First-principles data

hexagonal Ti in P63/mmc, no. 194, [1-100]-oriented open step edge on the (0001) face, unreconstructed monolayer-high steps modeled by a (11-27) vicinal slab with 5.1 Å terraces, mean value for the two steps that alternate, site-averaged over Ti having 10 neighbors within a radius of 3.41 Å by DFT-PBEsol -> outward displacement from the bulk site (normal to the vicinal surface) -0.14 Å, mean change in its bond lengths from the bulk -0.8 %, centre of its occupied d states (relative to the Fermi level) -1.13 eV
cubic Si (310) in Fd-3m, no. 227, 1×1 surface supercell, 18.1 Å slab, relaxed, split-plane cleavage (one atomic plane shared by both halves), Si site 1.54 Å under the top atom by DFT-r2SCAN -> outward displacement from the bulk site 0.01 Å, lateral displacement from the bulk site 0.02 Å, Bader charge 0.02 e, shortest Si-Si distance 2.352 Å
WSi2, step running along the [1-11] direction on the (110) facet, C11b-type, single-height unreconstructed step, vicinal (4 3 -1) slab, terrace width 13.7 Å, 3rd most stable step-edge termination in PBEsol with chemical potentials at the midpoint of their range, lowest-coordinated atom W (CN = 5), Si-deficient by 1 atom per step period relative to stoichiometry, W site with CN = 5 (cutoff 3.13 Å) by DFT-PBEsol -> outward displacement from the bulk site (normal to the vicinal surface) -0.21 Å, mean change in its bond lengths from the bulk -3.7 %, centre of its occupied d states (relative to the Fermi level) -2.05 eV
cubic W in Im-3m, no. 229, step along the [01-1] direction, of the type produced by an offcut toward (111), on the (211)-oriented surface, 7-fold coordinated W atom (neighbors within 3.28 Å) on the stepped (433) surface with 6.4 Å wide terraces and unreconstructed single-layer steps by DFT-PBEsol -> outward displacement from the bulk site (normal to the vicinal surface) -0.26 Å, mean change in its bond lengths from the bulk -4.5 %, centre of its occupied d states (relative to the Fermi level) -2.12 eV